| Compound | System | Theory | Remark | Energy relative to the bulk rutile (P42/mnm) phase [meV per cation] | Energy of the crystal that it was cut from relative to the bulk rutile (P42/mnm) phase [meV per cation] |
|---|---|---|---|---|---|
| a free-standing (010) film of 8 cation layers cut from brookite (Pbca) TiO2 | indexed on a 9.2 × 5.4 × 5.1 Å cell, bare | one-shot HSE06 on r2SCAN+rVV10 orbitals and geometries | not checked against measurements; these methods wrongly put other TiO2 phases below rutile | 123.5 | -42.7 |